First-principles data

compound  space group  system  method  calculated VBM–CBM gap [eV]
(100) MgMnPd6 surface  I4mm, tetragonal  5.8 Å film  DFT-PBEsol  0.00